formula  space group  system  theory  remark  result
Sr2ScRuO6  R-3  neutral O interstitial, 30-atom cell, from the pure elements  PBEsol  not the ground state  formation energy 1.28 eV
Br4RbSTa  C2  point defect Rb_i[0], 28-atom supercell, referenced to the pure elements  rVV10  -  formation energy -0.69 eV
TaTe2  -  sheet  HISS  -  calculated gap between filled and empty levels 0.000 eV
Na2GaAlO4  I-4  -  CAM-B3LYP  -  calculated band gap 8.41 eV
Sn2SrZn  P21/m  -  r2SCAN+D3(BJ)-ATM  -  density of states within about 0.2 eV of the Fermi level 0.222 states/eV per atom
Au2CaMg (11-20) surface  R-3m  slab thickness = 7.0 Å  BLYP  -  density of states within about 0.2 eV of the Fermi level 0.382 states/eV per atom
As2CaLa2  P4/mbm  -  r2SCAN  -  volume 27.9 Å³ per atom
Al2Ga4P3Sb3  Pm  point defect B_Ga (next to 1 P and 3 Sb), 1 of 8 replaced  LDA  -  calculated gap between filled and empty levels 0.059 eV